| crystal | system | theory | remark | Δ_rS(298 K, 1 bar) [J/(mol K)] | zero-point energy difference (products minus reactants) [kJ mol⁻¹] |
|---|---|---|---|---|---|
| gas-phase reaction WCl5 + cyclo[OSiH2OSiH2OSiH2OSiH2] → W(OSiH2OSiH2OSiH2OSiH2Cl)Cl4 | second reactant: a molecular model of a siloxane ring of four Si; surface modeled: silica | ωB97X-D3(BJ) | the new group bends back onto the metal, which a surface may not allow | -197.2 | 6.5 |
| abstraction reaction NH₂ + Cu(Me-amd) → NH₃ + Cu(CH₃NC(CH₂)NCH₃) (gas phase) | Me-amd: N,N'-dimethylacetamidinate | ωB97X-D3(BJ) | - | -7.5 | 3.8 |